DFT results

With HSE06 hybrid DFT, we obtain for C_Si–Naᵢ in alpha-quartz silicon dioxide (most favourable atomic arrangement for each defect charge) (remark: not checked against measurements) a formation enthalpy change ΔH_f of the defect (q = +1, E_F = E_VBM) at -1.5% hydrostatic volumetric strain of -84 meV, a formation enthalpy change ΔH_f of the defect (q = +1, E_F = E_VBM) at +1.5% hydrostatic volumetric strain of 100 meV, a strain-induced shift in formation energy under -2% in-plane biaxial strain on (001), q = +1, E_F = E_VBM of -132 meV, a strain-induced shift in formation energy under +2% in-plane biaxial strain on (001), q = +1, E_F = E_VBM of 238 meV, a formation enthalpy change of the defect in charge state +1 with uniaxial loading along [100] to -1% strain, preferred orientation, Fermi energy at the valence-band edge of -76 meV and a formation enthalpy change of the defect in charge state +1 with uniaxial loading along [100] to +1% strain, preferred orientation, Fermi energy at the valence-band edge of 29 meV. With PW6B95-D3(BJ)//ωB97X-D3(BJ), we obtain for the exchange reaction In(CH₃)₃(g) + BBr₃(g) → In(CH₃)₂Br(g) + BBr₂CH₃(g) (remark: not checked against measurements) an enthalpy of reaction at 298 K of -132.2 kJ/mol.